DFT results

r2SCAN+rVV10 run on Li3TaS4 (Pmn21) finished: net spin moment = 0.00 μB per atom
r2SCAN+U run on Y₂CoRuO₆ (P2₁/c, #14) finished: net spin moment = 0.00 μB per atom
r2SCAN+rVV10 run on LiCu3ZrSe4 (P-43m) finished: net spin moment = 0.00 μB per atom
r2SCAN meta-GGA run on Si3N4 (P-43m) finished: net spin moment = 0.00 μB per atom
r2SCAN meta-GGA run on GdMg3Rh5B (P2/m) finished: net spin moment = 0.00 μB per atom
r2SCAN+U run on NaV₂O₄ (P2₁/m, #11) (remark: the magnetic order is undecided) finished: net spin moment = 0.43 μB per atom
r2SCAN+U+rVV10 run on Fe₃Mo₂Cl₁₂ (P1, #1) finished: net spin moment = 0.24 μB per atom
HSE06+D3 run on Mg₂In₂Te₂Se₃ (C2, #5) finished: net spin moment = 0.00 μB per atom
DFT (PBE) run on Cs₂CuAlCl₆ (I4̄2m, #121) finished: net spin moment = 0.00 μB per atom
r2SCAN+rVV10 run on RbKBe₂As₂ (P3̄m1, #164) finished: net spin moment = 0.00 μB per atom
r2SCAN+U run on RbFe₂F₇ (Ima2, #46) finished: net spin moment = 0.00 μB per atom
r2SCAN meta-GGA run on IrZnGe (Pnma, #62) finished: net spin moment = 0.00 μB per atom
DFT (PBE) run on Sn2(BO3)Br (P-3c1) finished: net spin moment = 0.00 μB per atom
HSE06 hybrid DFT run on LiAl(CO₃)₂ (I4̄2d, #122) finished: net spin moment = 0.00 μB per atom
DFT (PBE) run on PbGeTeS (Pmn2₁, #31) finished: net spin moment = 0.00 μB per atom
r2SCAN+U run on Li₃Ni₄O₈ (C2/m, #12) finished: net spin moment = 0.07 μB per atom
DFT (PBE) run on CaLa₂MnO₆ (P2₁/c, #14) finished: net spin moment = 0.00 μB per atom
r2SCANh run on CsK2Na2Lu5O10 (R-3m) finished: net spin moment = 0.00 μB per atom
r2SCAN meta-GGA run on CoMnVN₃ (Cc, #9) finished: net spin moment = 0.33 μB per atom
r2SCAN+rVV10 run on ZnMn2S3 (Cm) finished: net spin moment = 0.00 μB per atom
r2SCAN+rVV10 run on BiPoF (P3m1, #156) finished: net spin moment = 0.00 μB per atom
r2SCAN meta-GGA run on Tc₃Fe (P6₃/mmc, #194) finished: net spin moment = 0.44 μB per atom
r2SCAN meta-GGA run on SnCN2 (R-3m) finished: net spin moment = 0.00 μB per atom
r2SCAN+U run on SrMnGe₂O₆ (C2/c, #15) finished: net spin moment = 0.00 μB per atom
r2SCAN+rVV10 run on Rb₃As₇ (R3m, #160) finished: net spin moment = 0.00 μB per atom
r2SCAN meta-GGA run on Li₂LaGaS₄ (I4̄2m, #121) finished: net spin moment = 0.00 μB per atom
r2SCAN meta-GGA run on YbOsPtB2 (C2/c) finished: net spin moment = 0.00 μB per atom
r2SCAN meta-GGA run on Sc₃CuAu₂In₃ (P6̄2m, #189) finished: net spin moment = 0.00 μB per atom
r2SCAN meta-GGA run on La₄Pt₃Ge₄ (C2/m, #12) finished: net spin moment = 0.00 μB per atom
DFT (PBEsol) run on Zr₉O (C2/m, #12) finished: net spin moment = 0.00 μB per atom
r2SCAN meta-GGA run on Cu₄SnS₅ (I4̄, #82) finished: net spin moment = 0.00 μB per atom
r2SCAN meta-GGA run on Hf₃Ru₂Pt₇ (P4/mmm, #123) finished: net spin moment = 0.00 μB per atom